Calculations on KAg3S2 (space group P-3m1) with r2SCAN yield a ΔHf of -0.5 eV per atom. Calculations on Hf₃O (space group P6₃/mmc, no. 194) with r2SCAN yield a density ρ of 13.28 g/cm^3, an energy relative to competing phases of 144 meV atom⁻¹, a cohesive energy of the solid of 6.80 eV per atom and a DOS(EF) of 0.74 per eV per atom. Calculations on CaCu5-type LaCu5 (space group P6/mmm) with r²SCAN+rVV10 yield a ħω_p (largest principal component) of 6.57 eV and a range of the plasma energy ħω_p over all directions (highest minus lowest) of 2.47 eV. With r2SCAN, we obtain for RbBiSbF7 (space group P21) a ΔHf of -2.7 eV per atom. Calculations on ScSiH (space group Cmcm) with phonons alone in r²SCAN, at 300 K yield an electron mean free path λ (300 K) of 13.8 nm. With r²SCAN+rVV10 with independent particles and r²SCAN+rVV10's gap, we obtain for ZnTe (space group P6422) an electronic contribution to the relative permittivity at the independent-particle level of 11.07 and a polarization anisotropy of the absorption onset of 0.72 eV. Measurements on ZnTe (cubic, F-43m) find an electronic permittivity of 7.3 (300 K). With HSE06, we obtain for Na₂S₂O₆ (space group P321, no. 150) a theoretical minimum direct band gap of 7.06 eV. Calculations on AlB2-type HfB₂ with PBEsol yield an intrinsic resistivity at 300 K of 5 μΩ-cm. Experimentally, it has a resistivity of 8.8 μΩ cm (hexagonal, 298 K). Calculations on ScFeP (space group Pnma, no. 62) with r²SCAN+rVV10 yield a highest ⁴⁵Sc NQR frequency of 1.08 MHz. With r2SCAN, we obtain for celestine (SrSO₄) an ε∞ of 2.71. With r²SCAN+rVV10, we obtain for CdSeO3 (space group R-3) a ΔHf of -1.1 eV per atom. Experimentally, CdSeO3 (phase not stated) has a formation enthalpy of -576.8 kJ/mol (powder, 298.15 K, solution calorimetry). Calculations on PtS-type PtO with HSE06 yield a theoretical VBM–CBM gap of 1.1 eV. In experiments on PtO (phase not stated), the band gap is 1.3 eV (anodic passive film on the metal). With HSE06, we obtain for Li₂CaO₂ (space group P3̄m1, no. 164) a cell volume per atom of 10 Å³ per atom. With r²SCAN with independent particles and HSE06's gap, we obtain for Sr₃Al₂N₄ (space group Pnna, no. 52) an electronic contribution to the relative permittivity at the independent-particle level of 4.81, an Abbe number Vd of 17.5, a polarization anisotropy of the absorption onset of 0.17 eV, a theoretical maximum solar cell efficiency for a film 500 nm thick of 1.1 % and a linear absorption coefficient at a wavelength of 589 nm of 0.00 per μm. With r²SCAN+rVV10, we obtain for ZnBrCl (space group I2₁2₁2₁, no. 24) a cell volume per atom of 26 Å³ per atom. Calculations on NaNbSe₂ (space group P6₃/mmc, no. 194) with r²SCAN+rVV10 with independent particles and r²SCAN+rVV10's gap, where absorption reaches 1 per μm (remark: by direct transitions alone, 0.61 eV above the indirect gap) yield an E(α = 1 μm⁻¹) of 1.31 eV. With the Bethe-Salpeter equation (on r²SCAN's bands), we obtain for CuGaBr₄ (space group P4̄2c, no. 112) a BSE-calculated electron–hole binding energy of the lowest-lying spin-singlet exciton of 0.472 eV, an energy offset ΔE of the lowest optically bright exciton from the lowest singlet state of 0.000 meV, a total oscillator strength of the lowest bright exciton of 0.43 per nm³ and a lowest bright exciton oscillator strength for optimally polarised light of 1.3 per nm³. With r2SCAN, we obtain for SrAg2ZrF8 (space group I422) a cell volume per atom of 15 Å³ per atom. With r2SCAN, we obtain for MgHgIn (space group I4mm, no. 107) a ΔHf of -0.1 eV per atom. Calculations on Tl4BeO2F2 (space group C2) with r2SCAN yield a cell volume per atom of 20 Å³ per atom. Calculations on D03 Fe₃Al with PBEsol yield a phonon contribution to the resistivity at room temperature along the best-conducting axis of 15.96 μΩ-cm, an average transport spin polarization P (phonon scattering only) of 51 %, a magnitude of the mean phonon-limited current spin polarization of 51 % and a max. current spin polarization P_max over all directions (e–ph scattering only) of 51 %. With r2SCAN, we obtain for ErScWO6 (space group P312) a cell volume per atom of 12 Å³ per atom. Calculations on IrSn2 (space group Fm-3m) with phonons alone in r²SCAN, at 300 K yield an electron mean free path λ (300 K) of 8.5 nm. With r²SCAN+rVV10, we obtain for NaAuTe₂ (space group Cmcm, no. 63) a cell volume per atom of 33 Å³ per atom.